Calculations on a nearest-neighbor C_{O}–C_{O} pair in α-aluminum(III) oxide (charge 0, spin 1, about C1 symmetry, nucleus: Al with 3 O at 1.77 to 1.83 Å and 2 C at 1.94 to 1.98 Å, 1.94 Å from the atom with the most spin) with DD-PBE0 on HSE06 geometries yield a ²⁷Al CQ of -10.7 MHz and a Voronoi spin population of the atom of 0.098 electrons.
Calculations on a Mo_{Al} center in wurtzite aluminium nitride (P6_3mc) (charge 0, spin 1/2, about Cs symmetry, nucleus: Al with 4 N at 1.87 to 1.91 Å, 2.84 Å from the atom with the most spin, mean of 2 alike) with HSE06 (remark: the ground state is unsure) yield a ²⁷Al CQ of -3.51 MHz, a quadrupole asymmetry parameter of 0.81, a Voronoi spin population of the atom of 0.009 electrons, a l = 0 projected spin population in the atom's PAW sphere of 0.002 electrons and a d contribution to the site's PAW-sphere spin magnetisation of 0.004 electrons.